Simulation summary

CoFe8Pd3 (P2/m, no. 10) by DFT-PBEsol → total magnetic moment per atom 1.98 μ_B/atom
VCrPt14 (Imm2, no. 44) by DFT-r2SCAN → total magnetic moment per atom 0.24 μ_B/atom
Ag2FeSnS4 (Fmm2) by HSEsol → total magnetic moment per atom 0.00 μ_B/atom
MnAgCuAl (F-43m), +1% biaxial strain in the (001) plane by DFT-PBEsol → total magnetic moment per atom 0.91 μ_B/atom